Simulation summary

Compound & Symmetry & Functional & Index of refraction at 589 nm almost perpendicular to the ab-plane & Refractive index for 589 nm light polarised parallel to the b-axis & RI at 589 nm (vibration direction 8° from a) \\
\hline
monoclinic Tl$_3$(HSeO$_4$)(SeO$_4$) & Cm & r2SCAN shifted to the HSE06 gap & 1.92 & 1.96 & 1.98 \\